Simulation summary

| formula | symmetry | theory | remark | formation energy [eV per atom] |
|---|---|---|---|---|
| orthorhombic RhCoCuAl3 | Amm2, No. 38 | HSE06 | doubtful: it includes the strain energy of another functional's geometry | -0.62 |
| tetragonal Ni12AgSn3 | P4/mmm, No. 123 | r²SCAN | doubtful: it includes the strain energy of another functional's geometry | -0.02 |
| monoclinic LaBiO4 | C2/c, No. 15 | BLYP | doubtful: it includes the strain energy of another functional's geometry | -1.95 |
| Mg3ZnPt6Si2 | R3m | rev-vdW-DF2 | doubtful: it includes the strain energy of another functional's geometry | -0.65 |